Calculated properties

Within PET-MAD-S 1.6 (machine-learned potential), Sr$_{4}$Au$_{4}$AsPBi$_{2}$ in No. 156 (remark: without LO-TO splitting) is found to have a highest zone-center phonon of 168 cm⁻¹. C$_{38}$H$_{22}$ in No. 14 (at 0.5 GPa) was studied in PET-MAD-S 1.6+D3(BJ) (machine-learned potential) (remark: without LO-TO splitting), where its highest zone-center phonon equals 3195 cm⁻¹.